Computed values

O-vacancy defect in low-density a-InGaZnO4 (4.75 g cm⁻³), 168-atom model no. 1; DD-PBE0 (remark: a learned potential made the glass; not checked against measurements); long-range migration barrier from the lowest-energy site, charge state +2: 1.55 eV